Computed values

PBEsol+U+V (U and V by linear response) gives RbFeO2 (P212121) (element: Fe) a largest magnetic moment on any atom calculated with PBEsol+U+V of 3.58 Bohr magnetons.

PBEsol+U+V (U and V by linear response) predicts that Mn9O8Cl2 (P-4m2) (element: Mn) has a largest magnetic moment on any atom calculated with PBEsol+U+V of 4.04 Bohr magnetons.

PBEsol+U+V (U and V by linear response) predicts that K2V3SbO10 (Pna21) (element: V) has a largest magnetic moment on any atom calculated with PBEsol+U+V of 1.52 Bohr magnetons.

PBEsol+U+V (U and V by linear response) gives KNiO2 (Ima2) (element: Ni) a largest magnetic moment on any atom calculated with PBEsol+U+V of 1.78 Bohr magnetons.

PBEsol+U+V (U and V by linear response) gives FeLi2F4 (Pbam) a largest magnetic moment on any atom calculated with PBEsol+U+V of 3.38 Bohr magnetons.

PBEsol+U+V (U and V by linear response) gives TiFe3O6 (P1) (element: Fe) a largest magnetic moment on any atom calculated with PBEsol+U+V of 3.88 Bohr magnetons.

PBEsol+U+V (U and V by linear response) gives PdCoK2F6 (P-1) (element: Pd) a largest magnetic moment on any atom calculated with PBEsol+U+V of 2.59 Bohr magnetons.

PBEsol+U+V (U and V by linear response) gives layered LiCrO2 (R-3m) (element: Cr) a largest magnetic moment on any atom calculated with PBEsol+U+V of 2.46 Bohr magnetons.